Computed values

α-cristobalite SiO2(101) with 4.9 Q3 silanols (single Si-OH) per nm², reaction O-Cu(hfac)* + N2H4 → O-Cu(NHNH2)* + Hhfac (co-reactant's ligand exchange; following O-H* + Cu(hfac)2 → O-Cu(hfac)* + Hhfac; the grafted Cu is bonded to one O of the surface), 1.63 nm² supercell | transition-state theory on r2SCAN+rVV10 (remark: this method missed its lab check on barriers; the products lie above the transition state) | log10 r (r in s⁻¹ per free site), from the gas phase at 1 Torr and 400 °C: 1.8 | log10(k/s⁻¹) from the adsorbed state at 100 °C: -6.4 | log10(k/s⁻¹) from the adsorbed state at 200 °C: -2.2 | log10(k/s⁻¹) from the adsorbed state at 300 °C: 0.5 | log10(k/s⁻¹) from the adsorbed state at 400 °C: 2.4